First-principles data

CaCeO₂Te (I4mm) by r2SCAN shifted to the HSE06 gap -> calculated absorption edge offset above E_g 0.05 eV, direct absorption edge (α = 10 μm⁻¹) 1.24 eV, direct optical absorption coefficient α at λ = 589 nm 21 per μm, maximum theoretical PV efficiency for a 0.5-micrometer-thick absorber (direct absorption only) 31.3 %
MoAl4 (Cm) by r²SCAN -> average Bader charge of Mo -3.17 e, average Bader charge of Al 0.79 e
MgGeN₂ (Cm) by r2SCAN shifted to the HSE06 gap -> zero-frequency electronic refractive index 2.14, clamped-ion dielectric permittivity ε(∞) 4.57, RI at 589 nm 2.20, birefringence Δn at long wavelengths 0.028, 589 nm birefringence 0.038, Abbe no. 22
HfTiTaNb (P4mm) by r²SCAN -> abs(m_spin) on Ti (SOC) 0.94 μB, abs(m_spin) on Ta (SOC) 0.27 μB
Rb₂AgNp₃O₁₂ (R3̄m) by r²SCAN -> electron DOS effective mass 19 m0, conduction band effective density of states N_c at 300 K 2.1e+21 per cm³, E_CB2 − E_CB1 0.00 eV, effective mass of a hole (m*_h) 9.4 m0, m*_DOS,h 6.1 m0, valence band effective density of states N_v at 300 K 3.7e+20 per cm³
Sc₂CrC₃ (Pbam) by r²SCAN -> real part of the relative permittivity at 633 nm 2.0, absorptive part ε_2 of the complex permittivity for 633 nm light 12
Rb₂CaVF₆ (Fm3̄m) by r2SCAN+U -> shortest V–F bond length 2.09 Å, shortest Ca–F bond length 2.22 Å, shortest Rb–F bond length 3.05 Å
ScIr₂Si (Cmcm) by r²SCAN -> C11 252 GPa, C12 174 GPa, C13 206 GPa, C22 319 GPa, C23 129 GPa, C33 377 GPa
TlGaSiO₄ (P6₃) by r²SCAN -> cell volume per atom 15.4 Å^3/atom
YMoN₃ (P2₁/m) by r²SCAN -> m_h at 9° to [001] 0.45 m0, hole effective mass along b 1.2 m0, hole eff. mass (9° from bc-plane normal) 5.2 m0
Ti₄PdAg (P4/mmm) by r²SCAN -> shortest Ti–Pd bond length 2.78 Å, distance between nearest titanium atoms 2.80 Å, shortest Ti–Ag bond length 2.91 Å
Nb3Sb (Pm-3n) by r²SCAN -> dip position in the reflection spectrum 610 nm, dip reflectivity R_dip 56 %
Sc₂Nb₃Si₄ (Pnma) by r²SCAN -> scandium 3d density of states at the Fermi energy per eV per scandium atom 0.32, niobium 4d density of states at the Fermi energy per eV per niobium atom 0.58, silicon 3p density of states at the Fermi energy per eV per silicon atom 0.091
Li2VBr4 (Cmmm) by r2SCAN+U -> maximum integrated spin magnetization within an atomic sphere 2.59 μB
RbCuCoCl₄ (P2₁/m) by r2SCAN+U+rVV10 -> cell volume per atom 24.7 Å^3/atom
LaGeF₇ (P2₁/c) by r2SCAN shifted to the HSE06 gap -> refractive index n for 589 nm light polarised normal to (001) 1.46, refractive index along the b axis at 589 nm 1.46, refractive index for 589 nm light polarised parallel to the a-axis 1.48